Computed values

When the reaction O-AlMeCl* + N2H4 → O-AlCl(NHNH2)* + CH4 (co-reactant's ligand exchange; following O-H* + AlMe2Cl → O-AlMeCl* + CH4; the grafted Al is bonded to one O and one OH of the surface) on α-cristobalite SiO2(101) slab with 4.9 single Si–OH groups per square nanometer of surface (simulation box cross-sectional area: 1.63 nm2) is calculated with HSE06-D3(BJ)//r2SCAN+rVV10, the vacuum-referenced LUMO level of the slab after the step and desorption of any gaseous product is -1.65 eV.